DFT results

Task: estimate the transition-state theory on rev-vdW-DF2//r²SCAN+rVV10 (no better than guessing on published processes) result for the initial uptake of tricarbonyl(trimethylenemethane)ruthenium after the inhibitor acetylacetone (enol) (100 Pa; a layer with a one-molecule gap in each cell wherever it stays) on bare Ru(0001) versus hydroxylated monoclinic ZrO<sub>2</sub>(-111), with 4.5 bridging OH per nm² (gas-phase precursor at a pressure of 10 Pa) (remark: this method missed its lab check on sticking probabilities; first steps on ideal surfaces, not a film's selectivity; the limits are for a further step that takes 1 s or no time; this approach missed its lab check on selectivity; uptake on Ru(0001) is rough; uptake on ZrO2 may be too low).
Answer: lower limit of log10 of the uptake-rate ratio Ru(0001)/ZrO<sub>2</sub> at 150 °C 17.8, lower limit of log10 of the uptake-rate ratio Ru(0001)/ZrO<sub>2</sub> at 250 °C 14.3, lower limit of log10 of the uptake-rate ratio Ru(0001)/ZrO<sub>2</sub> at 350 °C 12.0, upper limit of the common logarithm of the uptake rate on Ru(0001) divided by that on ZrO<sub>2</sub>, 150 °C 22.5, upper limit of the common logarithm of the uptake rate on Ru(0001) divided by that on ZrO<sub>2</sub>, 250 °C 19.2 and upper limit of the common logarithm of the uptake rate on Ru(0001) divided by that on ZrO<sub>2</sub>, 350 °C 16.1